DFT results

Q: What does r2SCAN give for AlZn2CuIr2Zr3 in Amm2, orthorhombic?
A: The 3d orbital population per Zn atom (occupied states) is 9.9, the barycentre of the filled part of the Zn 3d band referenced to the Fermi energy is -7.21 eV, the 3p orbital population per Al atom (occupied states) is 2.5 and the barycentre of the filled part of the Al 3p band referenced to the Fermi energy is -3.11 eV.

Q: What does r2SCAN+rVV10 give for C14H18Br2N2S2 in P-1, triclinic?
A: The 3p orbital population per S atom (occupied states) is 3.7, the S 3p-band center vs. VBM (occupied states) is -3.95 eV, the 4p orbital population per Br atom (occupied states) is 5.0 and the Br 4p-band center vs. VBM (occupied states) is -3.15 eV.

Task: estimate the r2SCAN+rVV10 result for Ba4OSe3 in Pmm2, orthorhombic.
Answer: 5p orbital population per Ba atom (occupied states) 6.0, Ba 5p-band center vs. VBM (occupied states) -11.92 eV, 2p orbital population per O atom (occupied states) 5.4, O 2p-band center vs. VBM (occupied states) -0.94 eV, 4p orbital population per Se atom (occupied states) 5.4 and Se 4p-band center vs. VBM (occupied states) -0.97 eV

Task: estimate the r2SCAN result for Th7Fe3 intermetallic in P6_3mc, hexagonal.
Answer: 6d orbital population per Th atom (occupied states) 2.9, barycentre of the filled part of the Th 6d band referenced to the Fermi energy -1.79 eV, 5f orbital population per Th atom (occupied states) 0.5, barycentre of the filled part of the Th 5f band referenced to the Fermi energy -1.16 eV, 3d orbital population per Fe atom (occupied states) 6.9 and barycentre of the filled part of the Fe 3d band referenced to the Fermi energy -1.61 eV

Task: estimate the r2SCAN result for Ni6B2As in Immm, orthorhombic.
Answer: 3d orbital population per Ni atom (occupied states) 8.8, barycentre of the filled part of the Ni 3d band referenced to the Fermi energy -2.32 eV, 2p orbital population per B atom (occupied states) 2.8, barycentre of the filled part of the B 2p band referenced to the Fermi energy -5.47 eV, 4s orbital population per As atom (occupied states) 1.6 and barycentre of the filled part of the As 4s band referenced to the Fermi energy -13.22 eV

Q: What does r2SCAN give for LaRhSi (lanthanum rhodium silicide) in P2_13, cubic?
A: The 5d orbital population per La atom (occupied states) is 2.0, the barycentre of the filled part of the La 5d band referenced to the Fermi energy is -2.24 eV, the 4f orbital population per La atom (occupied states) is 0.2, the barycentre of the filled part of the La 4f band referenced to the Fermi energy is -1.62 eV, the 4d orbital population per Rh atom (occupied states) is 8.4 and the barycentre of the filled part of the Rh 4d band referenced to the Fermi energy is -2.79 eV.

Q: What does r2SCAN give for Cs3SrB2O6 in P-3m1, trigonal?
A: The 5p orbital population per Cs atom (occupied states) is 5.9, the barycentre of the filled part of the Cs 5p band referenced to the Fermi energy is -7.58 eV, the 2p orbital population per B atom (occupied states) is 1.1, the barycentre of the filled part of the B 2p band referenced to the Fermi energy is -3.90 eV, the 2p orbital population per O atom (occupied states) is 5.1 and the barycentre of the filled part of the O 2p band referenced to the Fermi energy is -2.42 eV.

Task: estimate the r2SCAN+rVV10 result for KLiPb2Br6 (potassium lithium lead bromide) in R3, rhombohedral.
Answer: 3p orbital population per K atom (occupied states) 6.0, K 3p-band center vs. VBM (occupied states) -12.38 eV, 6s orbital population per Pb atom (occupied states) 2.0, Pb 6s-band center vs. VBM (occupied states) -6.67 eV, 6p orbital population per Pb atom (occupied states) 1.4 and 4p orbital population per Br atom (occupied states) 5.5

Q: What does r2SCAN give for KBa2ReN4 in P21?
A: The 3p orbital population per K atom (occupied states) is 6.0, the K 3p-band center vs. VBM (occupied states) is -13.56 eV, the 5p orbital population per Ba atom (occupied states) is 5.9, the Ba 5p-band center vs. VBM (occupied states) is -11.70 eV, the 5d orbital population per Re atom (occupied states) is 4.5 and the Re 5d-band center vs. VBM (occupied states) is -3.65 eV.

Task: estimate the r2SCAN result for Ta2GaAl intermetallic in Cmcm, orthorhombic.
Answer: 3p orbital population per Al atom (occupied states) 2.3 and barycentre of the filled part of the Al 3p band referenced to the Fermi energy -4.06 eV

Q: What does r2SCAN give for AuAg2SbS4 in Pmn2_1, orthorhombic?
A: The 5p orbital population per Sb atom (occupied states) is 2.5, the 3p orbital population per S atom (occupied states) is 4.7 and the S 3p-band center vs. VBM (occupied states) is -3.18 eV.

Task: estimate the r2SCAN+rVV10 result for (NH4)2Mg3(SO4)3(OH)2·2H2O in Cmc2_1, orthorhombic.
Answer: 2p orbital population per O atom (occupied states) 5.0 and O 2p-band center vs. VBM (occupied states) -2.87 eV

Q: What does r2SCAN give for RhSi2 (rhodium silicide) in Cmce, orthorhombic?
A: The 4d orbital population per Rh atom (occupied states) is 8.4, the barycentre of the filled part of the Rh 4d band referenced to the Fermi energy is -3.78 eV, the 3p orbital population per Si atom (occupied states) is 2.6 and the barycentre of the filled part of the Si 3p band referenced to the Fermi energy is -4.30 eV.

Task: estimate the r2SCAN result for La2PtCu5 intermetallic in Cmcm, orthorhombic.
Answer: 5d orbital population per La atom (occupied states) 2.3, barycentre of the filled part of the La 5d band referenced to the Fermi energy -2.80 eV, 4f orbital population per La atom (occupied states) 0.2, barycentre of the filled part of the La 4f band referenced to the Fermi energy -2.26 eV, 5d orbital population per Pt atom (occupied states) 9.0 and barycentre of the filled part of the Pt 5d band referenced to the Fermi energy -3.26 eV

Q: What does r2SCAN+rVV10 give for Rb3CePa2Te6 (rubidium cerium protactinium telluride) in C2/m, monoclinic?
A: The 4p orbital population per Rb atom (occupied states) is 6.0, the barycentre of the filled part of the Rb 4p band referenced to the Fermi energy is -12.68 eV, the 5d orbital population per Ce atom (occupied states) is 1.8, the 4f orbital population per Ce atom (occupied states) is 1.3, the barycentre of the filled part of the Ce 4f band referenced to the Fermi energy is -0.67 eV and the 6d orbital population per Pa atom (occupied states) is 2.4.

Task: estimate the r2SCAN result for Mo2Zr4C3P3 in C2/c, monoclinic.
Answer: 4d orbital population per Zr atom (occupied states) 2.9, 4d orbital population per Mo atom (occupied states) 5.1, barycentre of the filled part of the Mo 4d band referenced to the Fermi energy -3.44 eV, 2p orbital population per C atom (occupied states) 3.2, barycentre of the filled part of the C 2p band referenced to the Fermi energy -4.02 eV and 3p orbital population per P atom (occupied states) 3.7